Computed values

antifluorite K2O [Fm-3m], +0.8% uniaxial strain along [111] by PBEsol => lowest zone-center optical phonon frequency (negative if imaginary) 155.2 cm-1, direction-averaged optical dielectric constant 3.205, n∞ (orientational average) 1.790, birefringence (ne − no) -0.003
Hf5Co4Ni [#123], +3% biaxial strain in (001), no Poisson relaxation by PBEsol (remark: doubtful) => strain energy 36.17 meV atom⁻¹
paraelectric hexagonal YMnO3 by PBE => crystal density 4.999 g cm⁻³, average nearest-neighbor distance 1.999 Å, a-axis lattice constant 3.606 Å, c-axis length 11.32 Å, average Mn-site bond length (5 nearest neighbors) 1.999 Å [measured: YMnO3 (hexagonal, P63cm): density 5.14 g/cm³ (single crystal)]
IrPt3Si4 [#6], (010)-plane biaxial strain: +1.2% by PBE => density of states within about 0.2 eV of the Fermi energy 0.249 states/eV per atom, strain energy 3.623 meV atom⁻¹, mean in-plane stress (negative in compression) 3.046 GPa